First-principles data

- EuRb2F6 [P-3m1, No. 164]: HSE theoretical energy band gap 1.97 eV
- PdBiF6 [Fm-3m, No. 225]: r²SCAN bare conduction-electron plasma energy E_p 1.94 eV, first (lowest) plasmon energy 1.57 eV, spectral width of the transmission window above the plasmon 0.60 eV, fraction of incident sunlight absorbed by an opaque specimen 70 %, fraction of daylight transmitted by a 10-nm-thick film 87 %, mean imaginary dielectric constant ε₂ due to interband transitions at wavelengths of 800 to 2500 nm 4.7
- Y3NbFe8 [R3m]: r²SCAN worst-axis resistivity scaling figure of merit ρ_0 × λ 38.3 ×10⁻¹⁶ Ω m², spin polarization P of the electric current 57 %
- InCr5S8 [P1]: r²SCAN indium 5s occupation number per atom 1.7, mean energy of the filled indium 5s states measured from the valence band edge -2.97 eV, indium 5p occupation number per atom 1.1, chromium 3d occupation number per atom 4.7, mean energy of the filled chromium 3d states measured from the valence band edge -2.14 eV, sulfur 3p occupation number per atom 4.6
- SnCu5 [Cmmm, No. 65]: r²SCAN bare conduction-electron plasma energy E_p 8.10 eV, minimum principal-axis bare plasma energy ħω_p,min 7.96 eV, first (lowest) plasmon energy 13.65 eV, Q_LSP (−ε′/ε″) at 633 nm 1.5, fraction of incident sunlight absorbed by an opaque specimen 23 %, fraction of daylight transmitted by a 10-nm-thick film 40 %
- SnAlSrH [P3m1, No. 156]: r²SCAN + spin-orbit coupling r2SCAN+SOC band gap 0.73 eV
- NpNaK2F6 [P21/c, No. 14]: r²SCAN formation energy -3.39 eV atom⁻¹
- NiTlCsBr6 [P312, No. 149]: r²SCAN+U+rVV10 hole effective mass m_h* in the (001) plane 2.5 m_0
- Os2NaBr8 [P-1, No. 2]: r²SCAN+rVV10 smallest osmium–osmium separation d_min 2.24 Å, NN Os–Br separation 2.43 Å, NN Na–Br separation 2.96 Å
- Zn5CoSc6 [Cmmm, No. 65]: r²SCAN mean Sc Bader volume 12.1 Å3, mean Co Bader volume 24.0 Å3, mean Zn Bader volume 24.0 Å3
- CuNi9Ge2 [P4/mmm, No. 123]: r²SCAN formation energy -0.13 eV atom⁻¹
- Cu2Sr5 [C2/c, No. 15]: r²SCAN volume 39.1 A^3/atom
- AlGaAg2Sr [Imm2, No. 44]: r²SCAN magnitude of the Ga quadrupole coupling constant 13.5 MHz, Ga NQR frequency ν_NQR (highest line) 6.80 MHz, Al-site V_zz 0.95 ×10²¹ V/m², aluminum electric field gradient (EFG) asymmetry parameter 0.42, magnitude of the Al quadrupole coupling constant 3.38 MHz, Al NQR frequency ν_NQR (highest line) 0.983 MHz
- LaMgAu2Ga2 [P-3m1]: r²SCAN gallium 4s occupation number per atom 1.4, normalized first moment of the occupied Ga 4s projected density of states about E_F -6.54 eV, gallium 4p occupation number per atom 2.7, normalized first moment of the occupied Ga 4p projected density of states about E_F -2.75 eV
- ZrRhIrIn [F-43m]: r²SCAN magnetization 0.088 T, spin polarization at the Fermi level -25 %
- CoAsO4 [I41md]: r²SCAN+U electron mass m* in the basal (ab) plane 0.68 m_0, electron effective mass along the c axis 1.0 m_0